DFT results

Calculations on the reaction Al(EtCp)Cl* → Al(EtCp)* + Cl* on Al/Ru-terminated RuAl(110) with harmonic transition-state theory on RPBE//rev-vdW-DF2 (remark: an adsorbate's ring lies on the surface, and has nearly left its metal) yield a decadic logarithm of the forward rate coefficient in s⁻¹ at 200 °C of 5.1, a decadic logarithm of the forward rate coefficient in s⁻¹ at 300 °C of 6.4 and a decadic logarithm of the forward rate coefficient in s⁻¹ at 400 °C of 7.3.
Calculations on the breaking of the Mo-O bond in a cluster model of MoO3, MoO2(OH)-OMoO2OH, by HF with H3O⁺ participation in the aqueous phase (3 additional explicit water molecules, 1 M preassociated etchant, incoming ligand binds to the metal first) with r²SCAN-D4/SMD//B3LYP-D4 (remark: this method missed its lab check; the change with temperature is unreliable; rough, as its top isn't a saddle; the metal has fewer neighbors than in many solids, so may react far more easily than its film; the metal may hold too few waters; ωB97M-V's barriers on metals are below measured ones; forms with a further bridge, which can be much lower, were left out) yield a log₁₀(k_TST/s⁻¹) per bond (80 °C, [preassociated etchant] = 1 M) of 7.3.
Calculations on dissolved Sb in WC (P-6m2) (rich limits set by the pure elements or spontaneous vacancies, ignoring other compounds) with RPBE on r²SCAN geometries (remark: the same calculation in r2SCAN missed its lab check) yield a W-rich equilibrium activation enthalpy of diffusion via V_W, with its most stable site as the zero of energy of 9.37 eV, an equilibrium activation energy for diffusion by the C vacancy mechanism, relative to its most stable site (W-rich limit) of 7.70 eV, an equilibrium activation energy for diffusion by the W vacancy mechanism, relative to its most stable site (C-rich limit) of 8.97 eV and a C-rich equilibrium activation enthalpy of diffusion via V_C, with its most stable site as the zero of energy of 8.91 eV.
With r²SCAN+rVV10, we obtain for the etch step F2(g) → F (on the site's neighbour Si) + F (on the site's own Si), with the surface's Si-Si parted (the first reaction of F2 near the Si-Si back bond of (*Si)(*SiH)SiF2; once the site has reacted with 1 HF) on Si(110), with one H on each top Si atom (1.25 nm² cell) (remark: the saddle may be that of another motion) a zero-point vibrational energy (ZPVE) correction to the barrier height from the adsorbed state of 0.01 eV and a ZPE correction to ETS (referenced to the separated reactants) of 0.01 eV.